DFT results

| compound | system | functional | Os-O distance (center to ligand) [Å] | Os-F distance (center to ligand) [Å] | F-Os-F angle [degrees] | F-Os-O angle [degrees] | O-Os-O angle [degrees] |
|---|---|---|---|---|---|---|---|
| gaseous OsO3F2 | name: difluorotrioxoosmium | ωB97X-D3(BJ) | 1.677 | 1.880 | 180 | 90 | 120 |